## LaBiTe (Pnma), neutral Bi-on-Te antisite, 24-atom cell, from the pure elements
rVV10 results
remark: doubtful: it includes the strain energy of another functional's geometry
formation energy: 1.57 eV

## KTiS2 (R3m), neutral Ti vacancy, 28-atom cell, from the pure elements
LDA results
remark: doubtful: it includes the strain energy of another functional's geometry
formation energy: 3.29 eV

## Zr3MoRu2Si3 (Cm), neutral vacancy on the zirconium sublattice (V_Zr) (site 1 of 2), 27-atom supercell, elemental reference states
PBEsol results
formation energy: 4.98 eV

## ZrAu3 (Pmmn), neutral gold interstitial (Au_i), supercell of 32 atoms, under zirconium-rich conditions
r2SCAN results
formation energy: 4.56 eV

## LiReO3 (R3c), neutral Re-on-Li antisite, 40-atom cell, from the pure elements
HSE06 results
remark: doubtful: it includes the strain energy of another functional's geometry
formation energy: 4.14 eV

## In3PAsSb (P-4m2), neutral vacancy on the indium sublattice (V_In) (next to 2 As and 2 P), 24-atom supercell, elemental reference states
SevenNet-0 (machine-learned potential) results
formation energy: 2.56 eV

## LaAuZnAs2 (P3m1), neutral antisite arsenic on the zinc sublattice (As_Zn), 45-atom supercell, elemental reference states
vdW-DF-C09 results
remark: doubtful: it includes the strain energy of another functional's geometry
formation energy: 1.53 eV

## D022 MoNi3, neutral vacancy on the nickel sublattice (V_Ni) (site 1 of 2), supercell of 36 atoms, under molybdenum-rich conditions
r2SCAN+rVV10 results
formation energy: 1.69 eV

## KTlSe2 (I4/mcm), neutral K vacancy, 32-atom cell, from the pure elements
r2SCAN results
formation energy: 3.50 eV

## TaPd9Ga2 (P4/mmm), neutral vacancy on the palladium sublattice (V_Pd) (site 4 of 4), 48-atom supercell, elemental reference states
r2SCAN results
remark: doubtful: the cells may differ in a second way, such as a distortion that only some of them made, so their differences needn't come from the stated change
formation energy: 1.67 eV

## HfRh2Zn (P4/mmm), neutral vacancy on the rhodium sublattice (V_Rh), 32-atom supercell, elemental reference states
HSE06 results
remark: doubtful: it includes the strain energy of another functional's geometry
formation energy: 3.33 eV

## MnNi14As (P4/mmm), neutral vacancy on the nickel sublattice (V_Ni) (site 5 of 5), 32-atom supercell, elemental reference states
SevenNet-0 (machine-learned potential) results
formation energy: 0.89 eV

## Cd4ZnSeTe4 (I-4m2), neutral antisite tellurium on the cadmium sublattice (Te_Cd) (next to 2 Se and 2 Te), 30-atom supercell, elemental reference states
LDA results
remark: doubtful: it includes the strain energy of another functional's geometry
formation energy: 2.44 eV

## Ge7Si (P-4m2), neutral silicon interstitial (Si_i), supercell of 32 atoms, under silicon-rich conditions
PBEsol results
remark: doubtful
formation energy: 3.32 eV

## InGa2AlSe4 (P3m1), neutral antisite gallium on the indium sublattice (Ga_In) (next to 1 Ga and 3 Se), 48-atom supercell, elemental reference states
r2SCAN+D3(BJ) results
formation energy: -0.20 eV

## Ca4Ti4O11 (Pm), neutral lithium interstitial (Li_i), 38-atom supercell, elemental reference states
SOGGA11 results
remark: doubtful: it includes the strain energy of another functional's geometry
formation energy: 1.03 eV

## Sr3Mg9Zn2 (Immm), neutral antisite magnesium on the zinc sublattice (Mg_Zn), 42-atom supercell, elemental reference states
HSE06 results
remark: doubtful: it includes the strain energy of another functional's geometry
formation energy: 0.28 eV

## ZrPtSSe3 (Pm), neutral antisite platinum on the zirconium sublattice (Pt_Zr), 24-atom supercell, elemental reference states
HSE06+D3(BJ) results
remark: doubtful: it includes the strain energy of another functional's geometry
formation energy: 3.44 eV

## Sc2InAlN4 (Cmmm), neutral antisite aluminum on the indium sublattice (Al_In), 48-atom supercell, elemental reference states
rev-vdW-DF2 results
remark: doubtful: it includes the strain energy of another functional's geometry
formation energy: -2.63 eV

## TiSn2PtSe8 (P2/m), neutral vacancy on the selenium sublattice (V_Se) (next to 2 Sn and 1 Ti), 24-atom supercell, elemental reference states
rev-vdW-DF2 results
remark: doubtful: it includes the strain energy of another functional's geometry
formation energy: 0.90 eV

## Sr2ScIr4Ge3 (P-4m2), neutral iridium interstitial (Ir_i), 30-atom supercell, elemental reference states
LDA results
remark: doubtful: it includes the strain energy of another functional's geometry
formation energy: 1.31 eV

## Zr2TiS4Se2 (Cm), neutral antisite selenium on the sulfur sublattice (Se_S) (site 3 of 4), 36-atom supercell, elemental reference states
LDA results
remark: doubtful: it includes the strain energy of another functional's geometry
formation energy: 0.49 eV

## HgZn5Se6 (P1), neutral Hg-on-Zn antisite (site 1 of 5), 24-atom cell, from the pure elements
HSE06 results
remark: doubtful: it includes the strain energy of another functional's geometry
formation energy: 1.29 eV

## In2PAs (Cm), neutral vacancy on the phosphorus sublattice (V_P) (site 2 of 4), 32-atom supercell, elemental reference states
PET-OMAD-S (machine-learned potential) results
formation energy: 2.10 eV

## CsLiTeCl6 (P312), neutral cesium interstitial (Cs_i), 27-atom supercell, elemental reference states
r2SCAN results
formation energy: -1.51 eV

## Li4OsH6 (R-3c), neutral vacancy on the osmium sublattice (V_Os), 44-atom supercell, elemental reference states
r2SCAN results
remark: doubtful: the run may have ended in a false, metastable or unconverged electronic or spin state
formation energy: 5.88 eV

## Ag6TaNbS8 (P-4m2), neutral vacancy on the sulfur sublattice (V_S) (next to 3 Ag and 1 Nb), 32-atom supercell, elemental reference states
r2SCAN results
formation energy: 2.61 eV

## LaFe2Si (R3m), neutral vacancy on the iron sublattice (V_Fe) (site 2 of 2), 32-atom supercell, elemental reference states
r2SCAN+rVV10 results
formation energy: 0.92 eV

## Mg2Cd2S3Se (Cmmm), neutral Cd-on-Mg antisite, 32-atom cell, from the pure elements
PBEsol results
formation energy: 1.76 eV

## La2InSi2 (P4/mbm), neutral Si vacancy, 30-atom cell, from the pure elements
HSE06 results
remark: doubtful: it includes the strain energy of another functional's geometry
formation energy: 1.31 eV

## Pb4S3Te (Amm2), neutral Pb-on-Te antisite, 32-atom cell, from the pure elements
HSE06 results
remark: doubtful: it includes the strain energy of another functional's geometry
formation energy: 2.81 eV

## CaSb2F12 (C2), neutral vacancy on the fluorine sublattice (V_F) (site 1 of 6), 45-atom supercell, elemental reference states
rVV10 results
formation energy: 4.32 eV